Simulation summary

compound & space group & method & result \\
\hline
PuTl$_2$I$_4$Br$_2$ & P-1, no. 2 & r²SCAN+U & calculated direct gap E$_g$^dir 0.82 eV; bandgap calculated with spin–orbit coupling (SOC) 0.69 eV \\
BaLiBS$_3$ & P2$_1$/c, no. 14 & HSE06 & calculated direct gap E$_g$^dir 3.09 eV; bandgap calculated with spin–orbit coupling (SOC) 3.09 eV \\
V2S3 & P21/m & HSE06 & calculated direct gap E$_g$^dir 1.24 eV \\
Tl$_2$TeCl$_6$ & Fm-3m, no. 225 & GW (G0W0 from r²SCAN) & calculated direct gap E$_g$^dir 4.23 eV; QP weight at the VBM 0.77; QP weight at the CBM 0.80; bandgap calculated with spin–orbit coupling (SOC) 3.87 eV; calculated minimum vertical band gap in the presence of SOC 4.13 eV \\